[r²SCAN] IrNb3Rh2 (P4/mmm): bulk modulus = 249 GPa
[r²SCAN] CdF6HgZn (P-31c): electron mass (in the ab plane) = 0.44 m_e, electron mass (along c) = 0.51 m_e
[HSE06] AsNpO5 (C2/c): calculated band gap = 3.3 eV
[r²SCAN] fcc Nd (Fm-3m): nearest neighbours (Nd–Nd) = 3.69 Å
[r2SCAN+rVV10] As2Mg (P21/c): energy above hull = 87 meV/atom, cohesive energy = 3.02 eV/atom, density = 3.64 g/cm³
[r2SCAN+rVV10] Cl8K2Th (C2/m): volume = 34 Å³ per atom
[r²SCAN] LiF (Fm-3m): electrons per atom (filled shells, F 2p) = 5.8, band centre from the valence band top (filled shells, F 2p) = -1.16 eV
[r²SCAN] Cu2Sn7Sr3 (Cmmm): permittivity at 633 nm (ε1) = -7.7, permittivity at 633 nm (ε2) = 18
[r²SCAN] AgCaGa (P-6m2): colour CIELAB (L*) = 81, colour CIELAB (a*) = -2, colour CIELAB (b*) = -8, colour CIELAB (C*) = 8
[r²SCAN] Cu3MnTi8 (P4/mmm): calculated band gap = 0.0 eV
[r²SCAN] CuGa3Rh4 (R-3m): energy of formation = -0.6 eV per atom
[r²SCAN] CdF6HgLi (P312): nearest neighbours (Li–F) = 2.06 Å, nearest neighbours (Cd–F) = 2.19 Å, nearest neighbours (Hg–F) = 2.20 Å
[r²SCAN] FeRuTaZr (P4mm): reflectance (450 nm) = 52 %, reflectance (550 nm) = 54 %, reflectance (633 nm) = 53 %, reflectance (650 nm) = 53 %
[r²SCAN] Rb2AgBrF8 (Immm): field gradient Vzz (Rb) = -2.07 ×10²¹ V/m², field gradient's asymmetry (Rb) = 0.60, quadrupole coupling size (Rb) = 6.68 MHz, highest NQR line (Rb) = 3.53 MHz, field gradient Vzz (Ag) = -18.9 ×10²¹ V/m², field gradient's asymmetry (Ag) = 0.19
[r2SCAN+U] F9Rb5U (Cmc21): nearest neighbours (U–F) = 2.25 Å, nearest neighbours (Rb–F) = 2.72 Å
[r²SCAN] CaIn (I4/mmm): unscreened plasma energy of free electrons = 4.06 eV, least unscreened plasma energy over polarisations = 3.00 eV, lowest plasmon = 11.44 eV, plasmonic quality −ε1/ε2 at 633 nm = 0.51, sunlight absorbed by an opaque piece = 35 %, daylight through a 10 nm film = 31 %